Simulation summary

CaCuP [P63/mmc], Mg substituting for Cu, 1 in 8; LDA (remark: doubtful: it includes the strain energy of another functional's geometry); substitution energy 0.9 eV
monoclinic ZnCd4Te5 [Cm, no. 8], Br_Te center (site 5 of 5), 1 in 15; GGA-PBE (remark: doubtful: it includes the strain energy of another functional's geometry); substitution energy 0.3 eV
rutile-type ruthenium dioxide, Cl_O center, 1 in 16; GGA-PBEsol; substitution energy 2.5 eV
InGaAlP3 [P3m1], Cd substituting for In, 1 in 4; GGA-PBEsol (remark: doubtful: it includes the strain energy of another functional's geometry); substitution energy 0.9 eV
Al4SeS3 [P3m1], As substituting for Se, 1 in 4; PBE+D3(BJ) (remark: doubtful); substitution energy 2.2 eV
zinc-blende aluminum phosphide, Mg_Al center, 1 in 16; r²SCAN (remark: doubtful: it includes the strain energy of another functional's geometry); substitution energy 1.4 eV
Zn6S5Se [P3m1], P substituting for S (site 5 of 5), 1 in 20; MACE-MPA-0 (machine-learned potential); substitution energy 1.6 eV
NaAu2 [Fd-3m], Zn substituting for Au, 1 in 16; GGA-PBE; substitution energy -0.1 eV
BiSb3 [R3m], Sn substituting for Sb (next to 6 Sb), 1 in 21; GGA-PBE (remark: doubtful: it includes the strain energy of another functional's geometry); substitution energy 0.0 eV
monoclinic Ta4As3P [C2, no. 5], Ge_As center (site 2 of 2), 1 in 12; r²SCAN+D3(BJ)-ATM (remark: doubtful); substitution energy 1.2 eV
triclinic AlMo2WN4 [P1, no. 1], C_N center (next to 1 Mo and 2 W), 1 in 12; PET-OMAD-S (machine-learned potential); substitution energy 1.4 eV
ZrTiS2Se2 [P3m1], Br substituting for S (next to 3 Ti), 1 in 8; r²SCAN+D3(BJ)-ATM; substitution energy -0.2 eV